According to GGA-PBE, ordered Mg$_{0.5}$Cd$_{0.5}$SnO$_3$ (R3, rhombohedral) (+2% (0001) biaxial strain, out-of-plane dimension fixed) has a calculated smallest direct gap of 1.456 eV.
According to GW (G₀W₀@PBEsol), wurtzite AlP (P63mc) has a calculated smallest direct gap of 3.331 eV. In the lab, AlP (F-43m) shows a smallest direct gap of 3.6 eV (298 K, at zone centre).